compound  system  functional  remark  result
amorphous InGaZnO4 of low density (5.53 g/cm³)  Ga atom (bonded to 4 O; 3.80 Å from the defect) at interstitial H (charge +1; as a hydroxyl; nearest metals In at 2.7 Å, In at 2.8 Å, In at 3.0 Å, Ga at 3.2 Å and Ga at 3.3 Å)  DFT (r2SCAN)  such values missed their lab check; a learned potential made the glass; includes a lasting rearrangement of the glass  quadrupole coupling C_Q of ⁷¹Ga 14.4 MHz; field-gradient asymmetry η 0.12
non-crystalline Ga-Zn oxide of metal composition Ga:Zn = 2:1  Ga atom (bonded to 4 O at 1.83 to 1.93 Å), quenched structure 6, no defects  HSE06 on r2SCAN geometries  such values missed their lab check; a learned potential made the glass  quadrupole coupling C_Q of ⁷¹Ga 19.9 MHz